Computed values

Ag8BiTe6 (space group R-3)
functional: r2SCAN+rVV10
Ag–Te nearest-neighbor distance: 2.77 angstrom
Bi–Te nearest-neighbor distance: 3.14 angstrom

Mg15Bi (space group P-6m2)
functional: r²SCAN
intraband plasma frequency: 4.68 eV
root-mean-square Fermi velocity: 7.14 ×10⁵ m/s
interconnect figure of merit ρλ: 17.0 ×10⁻¹⁶ Ω m²
lowest plasma frequency ω_p: 4.65 eV
largest intraband plasma frequency: 4.74 eV
ρλ product along the best axis: 16.5 ×10⁻¹⁶ Ω m²